Computed values

Crystal  Space group  Method  Formation energy [eV per atom]  experimental value
BaCeO3  Imma, no. 74  r2SCAN  -3.43  BaCeO3 (Pnma): formation enthalpy = -3.4959 eV/atom (298.15 K, calorimetry)